transition-state theory on ωB97M-V//r2SCAN+rVV10 predicts that H2 adsorbed on amorphous Si3N4 with 4.3 NH2 and 4.3 NH per nm², carrying the product of N-H* + CoCp2 → N-Co(C5H5)* + CpH (1.16 nm² supercell, gas pressure 10 Pa) (remark: not checked against measurements; a bond of the adsorbed molecule is much longer than in the gas; includes a rearrangement of the surface; one patch of a glass that a learned potential made; the precursor's own reaction is doubtful; the reference surface relaxed to a lower form; the slab has a lower form) has a log10 of the equilibrium fractional coverage by the intact molecule at 250 °C, ignoring reactions of -8.9.

transition-state theory on optB88-vdW//r2SCAN+rVV10 predicts that H2 adsorbed on a full inhibitor layer of 3-hexyne (bound by hexyne + H* → C6H11*; 2.7 per nm²) on amorphous MoO3 with 4.1 OH/nm² (model of the native oxide on Mo) (1.46 nm² supercell, gas pressure 10 Pa) (remark: r2SCAN+rVV10 missed its lab check on layers' densities and losses; one patch of a glass that a learned potential made) has a log10 of the equilibrium fractional coverage by the intact molecule at 250 °C, ignoring reactions of -8.1.

transition-state theory on r2SCAN+rVV10 predicts that bis(ethylcyclopentadienyl)ruthenium adsorbed on a full inhibitor layer of (dimethylamino)trimethylsilane (bound by SiMe3(NMe2) + H* → SiC3H9* + C2H7N; 2.8 per nm²) on hydroxylated wurtzite ZnO(0001), with 5.6 bridging OH per nm² (1.44 nm² cell, gas at 10 Pa) (remark: not checked against measurements; the polar slab has an unscreened field; with estimated vibrations) has a log10 of the equilibrium fractional coverage by the intact molecule at 250 °C, ignoring reactions of -10.3.

transition-state theory on optB88-vdW//r2SCAN+rVV10 gives dichlorobis(cyclopentadienyl)hafnium adsorbed on bare Co(0001) (0.84 nm² cell, gas at 10 Pa) (remark: not checked against measurements; crowded by its periodic images; the adsorbed molecule has a nearly broken bond) a log10 of the equilibrium fractional coverage by the intact molecule at 250 °C, ignoring reactions of 0.0.